With r²SCAN + T-matrix and Boltzmann transport, we obtain for a molybdenum atom occupying a gallium lattice site in GaAs (gallium(III) arsenide) (charge +1, 2 unpaired electrons, no free-carrier scattering, 1e20 defects/cm³) (remark: this method missed its lab check on dopants that give free carriers; leaves out scattering by the defect's spin or reorientation) a lattice thermal conductivity κ_L at 300 K in the mass-only approximation for defect scattering of 39.8 W m⁻¹ K⁻¹.
Calculations on the asymmetric 44.4° grain boundary (1 -11 5)/(-1 -1 1) (Σ21) in fluorite PtAl2 with r²SCAN yield a largest void radius, taken to atomic centers with no atomic radius subtracted of 2.55 Å.
With r²SCAN+rVV10, we obtain for ZrO2 (polar orthorhombic Pca2₁) doped with Ba on 3.12% of the cation sublattice and charge-balanced by vacancies on 1.56% of O sites (clamped to the polar phase's (111) plane at -1% biaxial strain, in its own lowest orientation, one quasi-random Zr31BaO63 cell) a crystal volume per cation-sublattice site of 33.79 Å^3 and an average in-plane stress (positive = tensile, negative = compressive) of -3.9 GPa.
With PW6B95-D3(BJ)//ωB97X-D3(BJ), we obtain for the vapor-phase ligand metathesis of SiH2Cl2 with AlI3 giving SiH2ClI and AlClI2 (remark: not checked against measurements) an enthalpy of activation at 298 K (singlet pathway, from separated reactants) of 32.5 kJ mol⁻¹.
With RPBE, we obtain for CaCo2Si2 (I4/mmm, #139) (remark: not checked against measurements) a ħ²ω_p² (Drude, E ∥ a) of 12.4 eV² and a cc component of the squared intraband plasma frequency, (ħω_p,cc)² of 20.8 eV².
Calculations on a C atom (bonded to H and 2 C; C-C 1.35 to 1.46 Å; the lower in binding energy of 2 such) of gaseous 1-methylcyclopentadiene (MeCpH) (isolated molecule) with r²SCAN on r²SCAN+rVV10 geometries yield a ground-state Bader charge of C of 0.04 e and an atoms-in-molecules (AIM) charge on C with the core vacancy present and its charge counted of -1.23 e.
Calculations on fcc Ir(110) with a thin melt-quenched IrO2 overlayer (layer of 43 atoms per nm², mean of 2 samples, 125 Å² surface cell) with r²SCAN (remark: a learned potential made the layer) yield a mean distance between added Ir atoms and their bonded Ir neighbors in the substrate of 2.91 Å and a mean interatomic distance of bonded Ir–O pairs linking added atoms and substrate of 2.02 Å.
With HSE06 on r²SCAN geometries, we obtain for an O atom (bonded to 2 In and 2 Zn; 2.78 Å from the defect) at an O vacancy (charge +2; the missing O was bonded to 1 In, 1 Ga and 2 Zn; nearest metals Zn at 2.0 Å, Zn at 2.3 Å, In at 2.6 Å, Ga at 2.6 Å and In at 3.3 Å) in a-In–Ga–Zn–O with cation ratio In:Ga:Zn = 3:1:2 (remark: such values missed their lab check; a learned potential made the glass) a ¹⁷O quadrupolar coupling constant C_Q of -2.35 MHz.